{"formula": "LiCoAs (001) surface", "sg": "P4/nmm, tetragonal", "case": "d_slab = 18.2 Å", "xc": "r2SCAN", "surface energy [J/m²]": 0.4}
{"formula": "In2Ga2AlP5", "sg": "Cm", "case": "neutral Ga-on-P antisite (next to 2 Al, 1 Ga and 1 In), 30-atom cell", "xc": "LDA", "remark": "doubtful", "net spin moment of the cell [μB]": 0.000}
{"formula": "YScO3 (100) surface", "sg": "Pnma, orthorhombic", "case": "d_slab = 11.5 Å", "xc": "PBE", "ionization potential [eV]": 5.9}
{"formula": "ordered In0.5Ga0.25Al0.25Sb0.5As0.5", "sg": "Pmm2, orthorhombic", "xc": "PET-OMat-S (machine-learned potential)", "shear modulus (Hill average) [GPa]": 25.83, "Young's modulus (Hill average) [GPa]": 65.53, "highest zone-centre vibration of the computed cell [cm⁻¹]": 305.4, "energy of mixing from In2GaAlSb4 and In2GaAlAs4 in the Pmm2 structure [meV/atom]": 21.35, "Poisson's ratio (Hill average)": 0.269, "Vickers hardness (empirical estimate) [GPa]": 3.900}
{"formula": "ordered Al0.5Ga0.5As (010) surface", "sg": "Cm, monoclinic", "case": "d_slab = 11.9 Å", "xc": "LDA", "surface energy [J/m²]": 0.8}
{"formula": "CoNi (11-20) surface", "sg": "P-6m2, hexagonal", "case": "d_slab = 6.1 Å", "xc": "PBEsol", "work function [eV]": 4.6}
{"formula": "ordered Sr0.2Ca0.8S (11-20) surface", "sg": "R-3m, rhombohedral", "case": "d_slab = 6.1 Å", "xc": "r2SCAN", "ionization potential [eV]": 4.1}
{"formula": "NiO", "sg": "R-3m, rhombohedral", "case": "Bi_Ni, biaxial ε_∥ = -3% on (0001), doping level 1/14", "xc": "PBE", "lattice constant a [Å]": 2.881, "lattice constant c [Å]": 7.856, "mean distance from the doped site to its 6 nearest neighbours [Å]": 2.318, "change in volume per atom [%]": 4.957}